Computed values

Formula  System  Theory  Remark  Separation of cation layers 7 and 8 (layer 1 at the face with the higher vacuum level) [Å]
unsupported (112) nanosheet comprising 8 cationic layers of t-Hf0.5Zr0.5O2 (P42/nmc)  indexed on a 3.6 × 3.6 × 5.2 Å cell, Hf and Zr in alternate planes, with 3 HCl taken up on each face per 37 Å² cell  r2SCAN+rVV10  not checked against measurements; it may have no barrier to the lower form; sensitive to the arrangement of H; only metastable  1.785